{"compound": "amorphous MgSiO3", "system": "reaction Si-O + H2 → Si-H + H-O of one molecule with one Si-O bond, at one 1.56 Å bond picked for a low transition state, with the attacked Si bonded to 4 O, and the leaving O to 1 Si and 1 Mg at an angle of 144° to the bond", "method": "r2SCAN+rVV10", "remark": "barely checked against measurements; a learned potential made the glass; probably about 0.2 eV too low, to judge by coupled cluster on molecules; the search is unsure in glasses with a metal; the attacked bond doesn't fully break", "transition-state energy (relative to the free gas and the empty glass) [eV]": 1.65}
{"compound": "hydrogenated a-SiC containing 42 atom % H (Si40C44H60 supercell)", "system": "reaction Si-C + HCl → Si-Cl + H-C of one molecule with one Si-C bond, scission of one typical 1.95 Å bond, first shell of attacked Si: 1 H + 3 C, of departing C: 4 Si, Si–C–Si angles involving this bond 108°, 109° and 110°", "method": "r2SCAN on r2SCAN+rVV10 geometries", "remark": "barely checked against measurements; the glass is a bond-switching model; probably about 0.2 eV too low, to judge by coupled cluster on molecules; the highest of 2 saddles; a higher saddle may lie on the way", "transition-state energy (relative to the free gas and the empty glass) [eV]": 3.24, "activation barrier (from the molecule's lowest state beside the bond) [eV]": 2.25}
{"compound": "SiCO glass without hydrogen (carbon content 9 at.%, represented by Si42C10O64)", "system": "reaction Si-C + HCl → Si-Cl + H-C of one molecule with one Si-C bond, scission of one typical 1.89 Å bond, first shell of attacked Si: 3 O + 1 C, of departing C: 4 Si, Si–C–Si angles involving this bond 107°, 114° and 117°", "method": "r2SCAN on r2SCAN+rVV10 geometries", "remark": "barely checked against measurements; the glass is a bond-switching model; probably about 0.2 eV too low, to judge by coupled cluster on molecules", "transition-state energy (relative to the free gas and the empty glass) [eV]": 3.05, "activation barrier (from the molecule's lowest state beside the bond) [eV]": 1.80}
{"compound": "fluorinated silicate glass (SiOF) containing 7 at.% F (Si36F8O68 cell)", "system": "reaction Si-F + H2S → Si-SH + HF of one molecule with one Si-F bond, site-averaged over 3 representative bonds", "method": "r2SCAN+rVV10", "remark": "barely checked against measurements; the glass is a bond-switching model; probably about 0.2 eV too low, to judge by coupled cluster on molecules", "transition-state energy (relative to the free gas and the empty glass) [eV]": 1.74, "activation barrier (from the molecule's lowest state beside the bond) [eV]": 1.81}
{"compound": "amorphous phase of As2Se3", "system": "reaction As-Se + HF → As-F + H-Se of one molecule with one As-Se bond, lowest value found among bonds of this type", "method": "r2SCAN+rVV10", "remark": "barely checked against measurements; a learned potential made the glass; probably about 0.2 eV too low, to judge by coupled cluster on molecules", "transition-state energy (relative to the free gas and the empty glass) [eV]": 0.48}
{"compound": "amorphous Si3N4 with 4.3 NH2 and 4.3 NH per nm²", "system": "etch step (*N)3Si(NH2) + HF(g) + H2O(g) → (*N)2SiF(NH2) + *NH + H2O(g) (HF breaking the Si-N back bond, with H2O as the proton's relay), at the Si that starts bonded to N at 1.72, N at 1.75, N at 1.77 and N at 1.77 Å, whose 1.77 Å bond breaks, 1.16 nm² cell", "method": "HSE06-D3(BJ)//r2SCAN+rVV10", "remark": "r2SCAN+rVV10 missed its lab check on barriers; a higher saddle may lie on the way; a lower path may exist; its edge-sharing tetrahedra may be unusually reactive; one patch of a glass that a learned potential made; one site of one small amorphous model; the surface is metastable, as it has a lower form", "transition-state energy (relative to the separated reactants) [eV]": 0.49}
{"compound": "amorphous Nb2O5", "system": "reaction Nb-O + NH3 → Nb-NH2 + H-O of one molecule with one Nb-O bond, at one 2 Å bond picked as typical, with the attacked Nb bonded to 6 O, and the leaving O to 2 Nb at an angle of 148° to the bond", "method": "r2SCAN+rVV10", "remark": "barely checked against measurements; a learned potential made the glass; other bonds change too; probably about 0.2 eV too low, to judge by coupled cluster on molecules; the search is unsure in glasses with a metal; the attacked bond doesn't fully break", "transition-state energy (relative to the free gas and the empty glass) [eV]": 1.40}
{"compound": "amorphous phase of GeSe", "system": "reaction Ge-Ge + H2O → Ge-OH + H-Ge of one molecule with one Ge-Ge bond, lowest value found among bonds of this type", "method": "rev-vdW-DF2 on r2SCAN+rVV10 geometries", "remark": "barely checked against measurements; a learned potential made the glass; probably about 0.2 eV too low, to judge by coupled cluster on molecules", "transition-state energy (relative to the free gas and the empty glass) [eV]": 0.34}
{"compound": "Ge(100)-(2×1), with one H on each dimer atom", "system": "etch step (*Ge)2(*GeH)Ge(OCH3) + HCl(g) → (*Ge)2GeCl(OCH3) + *GeH2 (HCl breaking the Ge-Ge dimer bond), 1.28 nm² cell", "method": "HSE06-D3(BJ)//r2SCAN+rVV10", "remark": "r2SCAN+rVV10 missed its lab check on barriers", "transition-state energy (relative to the separated reactants) [eV]": 1.13, "reverse barrier [eV]": 1.80}
{"compound": "amorphous Ga2O3", "system": "reaction Ga-O + NH3 → Ga-NH2 + H-O of one molecule with one Ga-O bond, at one 2.01 Å bond picked as typical, with the attacked Ga bonded to 6 O, and the leaving O to 3 Ga at angles of 112° and 136° to the bond", "method": "r2SCAN on r2SCAN+rVV10 geometries", "remark": "barely checked against measurements; a learned potential made the glass; other bonds change too; probably about 0.2 eV too low, to judge by coupled cluster on molecules; the search is unsure in glasses with a metal; includes a lasting rearrangement of the glass; a higher saddle may lie on the way", "transition-state energy (relative to the free gas and the empty glass) [eV]": 2.39}
{"compound": "amorphous phase of TiO2", "system": "reaction Ti-O + HCl → Ti-Cl + H-O of one molecule with one Ti-O bond, for one 1.92 Å Ti–O bond chosen for its low-energy transition state, attacked Ti coordinated by 5 O, leaving O by 3 Ti, Ti–O–Ti angles 101° and 131° to that bond", "method": "r2SCAN+rVV10", "remark": "barely checked against measurements; a learned potential made the glass; probably about 0.2 eV too low, to judge by coupled cluster on molecules; the search is unsure in glasses with a metal; the attacked bond doesn't fully break", "transition-state energy (relative to the free gas and the empty glass) [eV]": 0.30}
{"compound": "amorphous SiOCN containing 11 atomic percent hydrogen (modeled as Si40O40N18C10H14)", "system": "reaction Si-C + H2S → Si-SH + H-C of one molecule with one Si-C bond, lowest value found among bonds of this type", "method": "rev-vdW-DF2 on r2SCAN+rVV10 geometries", "remark": "barely checked against measurements; the glass is a bond-switching model; probably about 0.2 eV too low, to judge by coupled cluster on molecules; includes a lasting rearrangement of the glass", "transition-state energy (relative to the free gas and the empty glass) [eV]": 1.32}